DFT results

With r²SCAN+rVV10, we obtain for an m-Hf0.5Zr0.5O2 (111) slab in vacuum (P21/c, 3 cation layers) (Hf and Zr in alternate planes, with 4 H2O taken up on each face per 49 Å² cell) (remark: not checked against measurements; sensitive to the arrangement of H) a magnitude of the difference between its faces' vacuum levels of 0.11 eV and a change in ionisation energy from the bare film (from the bulk band edge, mean of both faces) of -0.96 eV.
Calculations on an m-HfO2 (100) slab in vacuum (P21/c, 6 cation layers) (with 1 HCl taken up on each face per 27 Å² cell) with r²SCAN on r²SCAN+rVV10 geometries (remark: not checked against measurements; sensitive to the arrangement of H) yield a magnitude of the difference between its faces' vacuum levels of 0.01 eV.
With r²SCAN on r²SCAN+rVV10 geometries, we obtain for a free-standing ZrO2 slab (parent phase: tetragonal P42/nmc, orientation: (001), cation layers: 6) (indexed on a 3.6 × 3.6 × 5.2 Å cell, with 2 HCl taken up on each face per 26 Å² cell) (remark: not checked against measurements; sensitive to the arrangement of H) a magnitude of the difference between its faces' vacuum levels of 0.00 eV.